Within HSE06 hybrid DFT, a Si dangling bond back-bonded to three Si atoms near the HfO2/Si(001) interface (0.7 Å into the Si from interface 2, the lower (001) face of Si against HfO2, total charge 0, reaction: Si-H + H′2 → Si-H′ + HH′) (remark: one path at one site in one model; this method missed its lab check) is found to have an Ea (forward) of 1.74 eV, a reverse activation energy of 1.42 eV and a total-energy change from initial to final state of 0.32 eV.
O vacancy close to the Al0.25Ga0.75N(0001)/Al2O3 interface (1.1 Å into the amorphous Al2O3 from interface 2, the N face, (000-1), of Al0.25Ga0.75N against Al2O3, total charge +2, reaction: among the atoms of H in the O vacancy + H on a nearby anion, a step that breaks Al-O, Al-O, O-Al and O-H and forms O-H) was studied in r2SCAN meta-GGA (remark: one path at one site in one model; a more direct path may be much lower; not checked against measurements), where its Ea (forward) equals 1.62 eV and its reverse activation energy equals 1.97 eV.
Within r2SCAN meta-GGA, a Ge dangling bond back-bonded to three Ge atoms near the GeO2/Ge(001) interface (1.5 Å into the Ge from interface 2, total charge 0, reaction: Ge• + HF → Ge-F + H) (remark: one path at one site in one model; the released atom ends up bonded, not free; not checked against measurements) is found to have an Ea (forward) of 1.56 eV, a reverse activation energy of 0.48 eV and a total-energy change from initial to final state of 1.09 eV.
near-interfacial V_O in an amorphous ZrO2/Al2O3 bilayer, both layers amorphous (5.4 Å into the amorphous ZrO2 from interface 1, total charge 0, reaction: the O vacancy + H2 → 2 H on its cations) was studied in r2SCAN meta-GGA (remark: one path at one site in one model; the start was held apart, and is no minimum; the H2 is bound to the site; a doubtful saddle; no saddle lies above both ends; the climb out of an intermediate well exceeds this barrier; more than one step, with one saddle converged; not checked against measurements), where its Ea (forward) equals 0.00 eV.
a Ga dangling bond with two Sb and one O back-bond near the Al2O3/Ga-terminated GaSb(001) interface (0.2 Å into the GaSb from interface 1, the upper cation-terminated (001) face of GaSb against Al2O3, total charge 0, reaction: Ga• + H2O → Ga-OH + H) was studied in r2SCAN+rVV10 (remark: one path at one site in one model; more than one step, with one saddle converged; the released atom ends up bonded, not free; the reactants have a lower arrangement; not checked against measurements), where its Ea (forward) equals 0.42 eV.
a silicon dangling bond backed by two Si and one Ge near the interface of HfO2/SiO2 on Si0.5Ge0.5(001) biaxially strained to Si (0.5 Å into the Si0.5Ge0.5 from interface 1, the upper (001) face of Si0.5Ge0.5 against SiO2, total charge +1, reaction: Si-H → bare Si + H in a nearby bond) was studied in HSE06 hybrid DFT (remark: one path at one site in one model; a carrier stays in the bands, so the reacting atoms have another charge; this method missed its lab check), where its Ea (forward) equals 2.54 eV.
an N dangling bond (backed by three Ga) near the interface of Al2SiO5 on GaN(0001) (1.0 Å into the GaN from interface 2, the N face, (000-1), of GaN against Al2SiO5, total charge 0, reaction: N-H → bare N + H on a nearby anion) was studied in r2SCAN meta-GGA (remark: one path at one site in one model; not checked against measurements), where its Ea (forward) equals 1.87 eV.
C_3≡C• dangling bond near the interface of SiO2 on diamond(111) (0.7 Å into the diamond from interface 1, total charge 0, reaction: C• + HF → C-F + H) was studied in RPBE (remark: one path at one site in one model; not checked against measurements), where its Ea (forward) equals 3.25 eV, its reverse activation energy equals 0.76 eV and its total-energy change from initial to final state equals 2.49 eV.
Within r2SCAN meta-GGA, a Si•(Si₂Ge) dangling bond near the SiO2/Si0.75Ge0.25(110) interface with the Si0.75Ge0.25 held to the Si in-plane lattice (0.8 Å into the Si0.75Ge0.25 from interface 2, total charge +1, reaction: Si-H + H in a bond of the channel → bare Si + H2) (remark: one path at one site in one model; the reactants have a lower arrangement; the same calculation in HSE06 missed its lab check) is found to have an Ea (forward) of 0.64 eV and a total-energy change from initial to final state of 0.03 eV.
Within RPBE, a regular Hf-O bond near the interface of HfO2/nitrided SiO2 on Si(001) (1.1 Å into the amorphous SiO2 from interface 2, the first interface of SiO2 with HfO2, total charge 0, reaction: Hf-O + HF → Hf-F + H-O) (remark: one path at one site in one model; may include a change elsewhere in the stack; no saddle lies above both ends; not checked against measurements) is found to have an Ea (forward) of 1.99 eV.
an O vacancy near the interface of SiO2 on the polar faces of 4H-SiC (model 3) (5.6 Å into the amorphous SiO2 from interface 1, the Si face, (0001), of 4H-SiC against SiO2, total charge 0, reaction: Si-Si + H2 → Si-H + H-Si) was studied in HSE06 hybrid DFT (remark: one path at one site in one model; may include a change elsewhere in the stack; not checked against measurements), where its Ea (forward) equals 1.91 eV, its reverse activation energy equals 3.41 eV and its total-energy change from initial to final state equals -1.49 eV.
trivalent Si (one dangling bond, neighbors Ge, O and Si) near the interface between SiO2 and (001)-oriented Si0.5Ge0.5 epitaxially strained to Si (0.7 Å into the Si0.5Ge0.5 from interface 2, total charge 0, reaction: Si• + HF → Si-F + H) was studied in LC-ωPBE (remark: one path at one site in one model; the released atom ends up bonded, not free; an end point may not be fully relaxed; the climb out of an intermediate well exceeds this barrier; more than one step, with one saddle converged; the path dips below its start; not checked against measurements), where its Ea (forward) equals 0.48 eV.
a threefold-coordinated N with a dangling bond (bonded to three Ga) near SiO2/Al0.25Ga0.75N interfaces on polar Al0.25Ga0.75N faces (0.9 Å into the Al0.25Ga0.75N from interface 2, the N face, (000-1), of Al0.25Ga0.75N against SiO2, total charge 0, reaction: N-H + H′2 → N-H′ + HH′) was studied in HSE06 hybrid DFT (remark: one path at one site in one model; not checked against measurements), where its Ea (forward) equals 2.52 eV, its reverse activation energy equals 2.52 eV and its total-energy change from initial to final state equals 0.00 eV.
Si dangling bond with two Si and one O back bonds near the Si(001)/SiO2 interface (1.2 Å into the Si from interface 1, total charge 0, reaction: Si-H → bare Si + H on a nearby anion) was studied in HSE06 hybrid DFT (remark: one path at one site in one model; this method missed its lab check), where its Ea (forward) equals 3.08 eV.
an O vacancy near the HfO2/SiO2/Si0.75Ge0.25(001) interface (Si0.75Ge0.25 strained to Si) (2.6 Å into the amorphous SiO2 from interface 1, the upper (001) face of Si0.75Ge0.25 against SiO2, total charge 0, reaction: among the atoms of Si-Si + HF, a step that breaks F-H and forms Hf-O, O-Hf, Si-H and Si-F) was studied in HISS (remark: one path at one site in one model; a more direct path may be much lower; the reactants have a lower arrangement; not checked against measurements), where its Ea (forward) equals 0.86 eV.
an O vacancy near the interface of Al2O3 on GaN(0001) (1.7 Å into the amorphous Al2O3 from interface 2, the N face, (000-1), of GaN against Al2O3, total charge +1, reaction: H in the O vacancy → the vacancy + H on a nearby anion) was studied in r2SCAN meta-GGA (remark: one path at one site in one model; not checked against measurements), where its Ea (forward) equals 3.22 eV, its reverse activation energy equals 0.43 eV and its total-energy change from initial to final state equals 2.80 eV.
a single oxygen vacancy near the interface between (100)-oriented orthorhombic Hf0.5Zr0.5O2 and the amorphous Al2O3 beneath it (0.1 Å into the orthorhombic Hf0.5Zr0.5O2 from interface 2, total charge +1, reaction: H in the O vacancy → the vacancy + H on a nearby anion) was studied in r2SCAN meta-GGA (remark: one path at one site in one model; the reactants have a lower arrangement; not checked against measurements), where its Ea (forward) equals 3.08 eV.
a Ge DB (Ge_2Si back-bonded) near SiO2/relaxed Si0.25Ge0.75(001) (0.5 Å into the Si0.25Ge0.75 from interface 2, total charge 0, reaction: Ge• + NH3 → Ge-NH2 + H) was studied in HSE06 hybrid DFT (remark: one path at one site in one model; the bonds that change differ from those named; the released atom ends up bonded, not free; an end point may not be fully relaxed; the reactants have a lower arrangement; not checked against measurements), where its Ea (forward) equals 1.09 eV and its total-energy change from initial to final state equals 0.63 eV.
a non-defective Ga-O bond near the Al2O3-on-In0.5Ga0.5As(110) interface (0.0 Å into the amorphous Al2O3 from interface 1, the upper (110) face of In0.5Ga0.5As against Al2O3, total charge 0, reaction: Ga-O + H2 → Ga-H + H-O) was studied in r2SCAN+rVV10 (remark: one path at one site in one model; not checked against measurements), where its Ea (forward) equals 0.61 eV, its reverse activation energy equals 0.27 eV and its total-energy change from initial to final state equals 0.34 eV.
a regular Sn-O bond near the interface of amorphous SiO2 on rutile SnO2(101) (0.8 Å into the rutile SnO2 from interface 1, total charge 0, reaction: Sn-O + H2 → Sn-H + H-O) was studied in HISS (remark: one path at one site in one model; the bonds that change differ from those named; not checked against measurements), where its Ea (forward) equals 0.81 eV, its reverse activation energy equals 1.73 eV and its total-energy change from initial to final state equals -0.92 eV.
a gallium dangling bond back-bonded to three nitrogen atoms near the interface of SiO2 on polar GaN faces (0.7 Å into the GaN from interface 1, the Ga face, (0001), of GaN against SiO2, total charge 0, reaction: among the atoms of Ga-H + NH3, a step that breaks Ga-H and N-H and forms Ga-N and H-H) was studied in r2SCAN meta-GGA (remark: one path at one site in one model; a more direct path may be much lower; not checked against measurements), where its Ea (forward) equals 1.58 eV and its reverse activation energy equals 0.35 eV.
a Ge dangling bond back-bonded to three Ge atoms near the HfO2/Ge(001) interface (0.7 Å into the Ge from interface 2, the lower (001) face of Ge against HfO2, total charge 0, reaction: Ge-H → bare Ge + H on a nearby anion) was studied in RPBE (remark: one path at one site in one model; not checked against measurements), where its Ea (forward) equals 0.36 eV, its reverse activation energy equals 1.09 eV and its total-energy change from initial to final state equals -0.73 eV.
Within RPBE, a Si dangling bond back-bonded to three Si atoms near the Al2O3/Si(001) interface (0.5 Å into the Si from interface 2, the lower (001) face of Si against Al2O3, total charge 0, reaction: Si-F + H2O → Si-OH + HF) (remark: one path at one site in one model; not checked against measurements) is found to have an Ea (forward) of 1.11 eV, a reverse activation energy of 0.84 eV and a total-energy change from initial to final state of 0.27 eV.
Within r2SCAN+rVV10, near-interface V_O, amorphous SiO2 on 1L MoS2 (3.2 Å into the amorphous SiO2 from interface 1, total charge +1, reaction: Si-H-Si → Si-Si + H on a nearby anion) (remark: one path at one site in one model; not checked against measurements) is found to have an Ea (forward) of 2.21 eV.
Within r2SCAN+rVV10, a regular O atom near the interface of amorphous Al2O3 on SnO(001) (2.7 Å into the amorphous Al2O3 from interface 1, total charge +1, reaction: O-H → H on another O, sought towards the channel's middle) (remark: one path at one site in one model; not checked against measurements) is found to have an Ea (forward) of 0.73 eV, a reverse activation energy of 2.12 eV and a total-energy change from initial to final state of -1.39 eV.
an O vacancy near the interface of amorphous HfO2 on amorphous In3GaZn2O8 (2.0 Å into the amorphous In3GaZn2O8 from interface 2, total charge 0, reaction: the O vacancy + H2 → 2 H on its cations) was studied in HISS (remark: one path at one site in one model; only one step of a longer route, starting from an intermediate; not checked against measurements), where its Ea (forward) equals 0.57 eV, its reverse activation energy equals 0.95 eV and its total-energy change from initial to final state equals -0.38 eV.
an O vacancy near the interface of m-HfO2(001) on a-SiO2 (0.5 Å into the monoclinic HfO2 from interface 2, total charge +2, reaction: H in the O vacancy + H on a nearby anion → the vacancy + H2) was studied in HSE06 hybrid DFT (remark: one path at one site in one model; an end point may not be fully relaxed; more than one step, with one saddle converged; the path dips below its start; not checked against measurements), where its Ea (forward) equals 0.36 eV.